Computed values

Within DFT (r2SCAN), InGa (C2/m) is found to have a 4p-projected electron count per Ga site in the occupied bands of 1.9 and a band center ε_4p − E_F of occupied Ga states of -3.68 eV.
Bi2Au3RbCs2 (R-3m) was studied in r2SCAN+rVV10, where its 6s-projected electron count per Bi site in the occupied bands equals 1.8, its occupied Bi 6s band centre relative to the VBM equals -10.38 eV, its 6p-projected electron count per Bi site in the occupied bands equals 4.1 and its occupied Bi 6p band centre relative to the VBM equals -1.59 eV.
Within DFT (r2SCAN), SnMnAgSe4 (Imma) is found to have a 5p-projected electron count per Sn site in the occupied bands of 2.0, a 4p-projected electron count per Se site in the occupied bands of 4.6 and a band center ε_4p − E_F of occupied Se states of -3.07 eV.
ScY4Se5 (I4/mmm) was studied in DFT (r2SCAN), where its 4d-projected electron count per Y site in the occupied bands equals 2.2, its 3d-projected electron count per Sc site in the occupied bands equals 1.9, its band center ε_3d − E_F of occupied Sc states equals -2.90 eV, its 4p-projected electron count per Se site in the occupied bands equals 4.6 and its band center ε_4p − E_F of occupied Se states equals -5.28 eV.